Simulation summary

Q: What does r2SCAN meta-GGA give for In₂Pd₉Zn (P4/mmm, #123)?
A: The shear modulus G is 33.5 GPa, the Young's modulus is 94.2 GPa, the ν is 0.40, the D_calc is 11.2 g/cm3, the modulus of hydrostatic compression is 164 GPa and the elastic anisotropy index Aᵁ is 4.4.

Q: What does r2SCAN meta-GGA give for F₆PdTc (R3̄, #148)?
A: The Nv at 300 K is 4.3e+20 cm^-3, the VB1–VB2 splitting in the spin channel of the VBM is 0.09 eV and the energy separation between the spin-up and spin-down valence-band maxima is 0.60 eV.

Q: What does r2SCAN meta-GGA give for Ag₃Ca₂Ge₄In (P4̄m2, #115)?
A: The imaginary part of the interband dielectric function at 0.5 eV is 41, the imaginary part of the interband dielectric function at 0.75 eV is 28, the imaginary part of the interband dielectric function at 1 eV is 21, the imaginary part of the interband dielectric function at 1.25 eV is 14, the imaginary part of the interband dielectric function at 1.5 eV is 15 and the imaginary part of the interband dielectric function at 2 eV is 17.

Q: What does r2SCAN+rVV10 give for B₃CeH₃₀N₆ (P2₁2₁2, #18)?
A: The Bader partial charge averaged over N sites is -1.18 e, the Bader partial charge averaged over H sites is -0.01 e, the Bader partial charge averaged over Ce sites is 2.14 e and the Bader partial charge averaged over B sites is 1.77 e.

Task: estimate the r2SCAN meta-GGA result for HfZn2Al5 (C2/m).
Answer: Drude plasma frequency 4.97 eV, root-mean-square Fermi velocity 7.08 ×10⁵ m/s, electrical resistivity times electron MFP 15.3 ×10⁻¹⁶ Ω m², plasma frequency along the direction where it is lowest 4.62 eV, maximum plasma energy ħω_p 5.23 eV and resistivity × MFP along the best axis 14.4 ×10⁻¹⁶ Ω m²

Q: What does HSE06 hybrid DFT give for (C2H5N4)(NO3) (Cc)?
A: The calculated band gap Eg is 5.46 eV.

Task: estimate the r2SCAN shifted to the HSE06 gap + SOC result for AgBiW₂O₈ (silver bismuth tungstate) (C2/m, #12).
Answer: RI at 589 nm (along b) 2.33, refractive index (589 nm, 25° from c) 2.34 and refractive index n at 13° from [100] (λ = 589 nm) 2.46

Q: What does r2SCAN meta-GGA give for FeIrZn (Cmcm, #63)?
A: The avg. Bader vol. (Fe) is 10.1 Å3, the avg. Bader vol. (Ir) is 18.4 Å3 and the avg. Bader vol. (Zn) is 11.4 Å3.

Task: estimate the r2SCAN meta-GGA result for O₇Pb₂Rh₂ pyrochlore.
Answer: principal component of the electric field gradient at the lead site -17.4 ×10²¹ V/m², quadrupole asymmetry parameter for lead 0.00, principal component of the electric field gradient at the rhodium site -1.99 ×10²¹ V/m² and quadrupole asymmetry parameter for rhodium 0.00

Q: What does r2SCAN+rVV10 give for SbOBr (antimony oxybromide) (C2/m, #12)?
A: The valence-band density-of-states effective mass is 1.7 m0, the Nv at 300 K is 5.6e+19 cm^-3 and the ΔE(VB1–VB2) is 0.31 eV.

Q: What does r2SCAN meta-GGA give for Ba₃LiO₉Ru₂ (Cmcm, #63)?
A: The largest sphere-integrated spin magnetisation is 1.13 μ_B and the stabilization energy of the best altermagnetic state over the best competing magnetic state is -46 meV per magnetic atom.

Task: estimate the r2SCAN meta-GGA result for PdPt₂Si₂Sr (P3̄m1, #164).
Answer: imaginary part of the interband dielectric function at 0.5 eV 35, imaginary part of the interband dielectric function at 0.75 eV 43, imaginary part of the interband dielectric function at 1 eV 18, imaginary part of the interband dielectric function at 1.25 eV 14, imaginary part of the interband dielectric function at 1.5 eV 11 and imaginary part of the interband dielectric function at 2 eV 9.3

Task: estimate the r2SCAN meta-GGA result for AlFe₂Zr₂ (Cmmm, #65).
Answer: Zr magnetic moment -0.30 μ_B and Fe magnetic moment 2.22 μ_B

Task: estimate the r2SCAN meta-GGA result for Ba2RhO5 (Pnma).
Answer: n(Ba 5p) per atom summed over filled states 5.9, occupied Ba 5p band center relative to the valence band maximum -10.65 eV, n(Rh 4d) per atom summed over filled states 6.5, occupied Rh 4d band center relative to the valence band maximum -4.69 eV, n(O 2p) per atom summed over filled states 5.0 and occupied O 2p band center relative to the valence band maximum -2.06 eV

Task: estimate the r2SCAN meta-GGA result for AgAu₆Y₂ (C2/m, #12).
Answer: bare intraband plasma frequency ħω_p 4.45 eV, lowest of the three principal unscreened plasma energies 3.64 eV, energy of the lowest plasmon mode 11.13 eV, −ε′/ε″ (633 nm) 0.28, total solar absorptance of an opaque surface 40 % and daylight transmittance of a 10 nm film 34 %

Q: What does r2SCAN meta-GGA give for CaF₂ (calcium fluoride) (Fm3̄m, #225)?
A: The electron band mass is 0.57 m0.

Q: What does r2SCAN+rVV10 give for C₂₂H₁₈CuEr₂N₂O₁₈ (P1̄, #2) (remark: 4f levels left out)?
A: The calculated Eg^dir is 2.25 eV.

Q: What does r2SCAN meta-GGA give for Cd₂IP₃ (C2/c, #15)?
A: The C11 is 96.1 GPa, the C12 is 45.1 GPa, the C13 is 23.9 GPa, the C22 is 96.4 GPa, the C23 is 29.3 GPa and the C33 is 85.2 GPa.

Q: What does r2SCAN meta-GGA give for CuIrRuSi (F4̄3m, #216)?
A: The imaginary part of the interband dielectric function at 3 eV is 13 and the imaginary part of the interband dielectric function at 5 eV is 8.9.

Q: What does HSE06 hybrid DFT give for CeRb₂Se₄Tb (P2/m, #10) (remark: 4f levels left out)?
A: The calculated band gap Eg is 2.79 eV.

Q: What does r2SCAN meta-GGA give for Ca₂Cu₄Ge₄Y (Immm, #71)?
A: The 3d-projected local density of states at the Fermi level per eV per calcium atom is 0.32, the 4d-projected local density of states at the Fermi level per eV per yttrium atom is 0.55, the 3d-projected local density of states at the Fermi level per eV per copper atom is 0.18, the 4s-projected local density of states at the Fermi level per eV per germanium atom is 0.020 and the 4p-projected local density of states at the Fermi level per eV per germanium atom is 0.53.

Q: What does r2SCAN meta-GGA give for La7Zr (Fm-3m)?
A: The closest La–La contact distance is 3.66 angstrom and the nearest-neighbour bond length d(La–Zr) is 3.66 angstrom.

Q: What does r2SCAN meta-GGA give for Cu2MnSiS4 (Pmn21)?
A: The avg. spin mag. moment per Mn (own + induced) is 5 μ_B.

Q: What does r2SCAN meta-GGA give for RhS₅Y₇ (Cmcm, #63)?
A: The principal component of the electric field gradient at the rhodium site is -12.9 ×10²¹ V/m² and the quadrupole asymmetry parameter for rhodium is 0.50.

Q: What does r2SCAN+U shifted to the HSE06 gap give for BaCr₂Nb₂O₁₁ (C2, #5)?
A: The n∞ is 2.16, the high-frequency dielectric constant ε∞ is 4.66, the index of refraction n for 589 nm light is 2.46, the Δn(λ → ∞) is 0.025, the birefringence at a wavelength of 589 nm is 0.046 and the E_onset (direct absorption, α = 1/μm) is 2.24 eV.

Q: What does HSE06 hybrid DFT give for Na2ReBr6 (R-3)?
A: The calculated Eg^dir is 2.86 eV.

Task: estimate the r2SCAN meta-GGA result for In₂OSc₆ (Fm3̄m, #225).
Answer: imaginary part of the interband dielectric function at 3 eV 10 and imaginary part of the interband dielectric function at 5 eV 10

Q: What does r2SCAN meta-GGA give for AgO₆RuSr₂ (R3, #146)?
A: The cell volume per atom is 13.2 Å³/atom.

Q: What does r2SCAN meta-GGA give for Hf6In2S (Fm-3m)?
A: The E_hull is 55 meV atom⁻¹, the cohesive energy is 5.59 eV per atom, the D_calc is 11.45 g/cm3 and the ΔHf (incl. SOC) is -0.486 eV per atom.

Q: What does r2SCAN+U give for Li6CrO5Br (I-4m2)?
A: The electron density-of-states effective mass is 2.5 m0, the Nc at 300 K is 9.7e+19 cm^-3, the CB1–CB2 separation within the CBM spin channel is 1.62 eV, the E_CBM(opposite spin) − E_CBM is 0.88 eV, the hole eff. mass is 7.2 m0 and the valence-band density-of-states effective mass is 11 m0.

Task: estimate the r2SCAN+U result for F₄In₂V (Pbam, #55).
Answer: avg. Bader vol. (In) 28.1 Å3, avg. Bader vol. (V) 10.5 Å3 and avg. Bader vol. (F) 14.9 Å3

Q: What does r2SCAN+rVV10 give for Gd₂I₂Sb (P3̄m1, #164)?
A: The L* is 61, the redness (a*) is 4, the CIELAB b* is 19 and the colour coordinate C* (CIELAB) is 20.